DFT results

GW (G0W0@HSE06) gives copper metasilicate (CuSiO3) in Pmma, orthorhombic (remark: not the ground state) a theoretical gap between the highest occupied and lowest unoccupied levels of 6.162 eV.